Calculated properties

With r²SCAN, we obtain for cesium thallium gallium oxide (Cs2TlGaO4) [I-4, #82] a bulk modulus B_0 of 55 GPa.
Calculations on PdAs2S4 [P21/c] with r2SCAN+rVV10 yield a cell volume per atom of 22 A^3/atom.